Compound  Symmetry  Case  Theory  Remark  Calculated band gap [eV]
ordered PbSi<sub>0.25</sub>Ge<sub>0.75</sub>  Pmm2  -  optB86b-vdW  -  0.0
GeCSi<sub>6</sub>  Cmm2  -  HSE06  doubtful  0.4
Ir<sub>4</sub>B  R-3m  constrained to the Pt<sub>4</sub>B lattice  HSE06  -  0.0
C<sub>2</sub>H<sub>5</sub>N<sub>3</sub>O<sub>3</sub>  Cc  -  GW (G0W0 from PBEsol)  -  6.0
CdSc<sub>2</sub>O<sub>4</sub>  P-42m  -  DD-r²SCANH  -  5.3
Ta<sub>2</sub>Ru<sub>5</sub>Co  P4/mmm  biaxial ε<sub>∥</sub> = +3%, (100) plane  PBEsol  -  0.0
NbPt3  P21/m  -  HSE06  -  0.0
CaMg2S3  Immm  -  optB88-vdW  -  3.1
ordered Sn<sub>0.2</sub>Ge<sub>0.4</sub>Si<sub>0.4</sub>  Imm2  uniaxial [100] strain of +1.5%  r2SCAN  doubtful: the gap is so narrow that the bands may be crossed or inverted  0.1
C<sub>6</sub>H<sub>12</sub>Se<sub>2</sub>  P-1  -  HSEsol  -  2.7
ScMn<sub>2</sub>Ge<sub>4</sub>  I4/mmm  -  PBEsol  -  0.0
Ba2Pt4GeSb3  P-4m2  -  LAK  -  0.0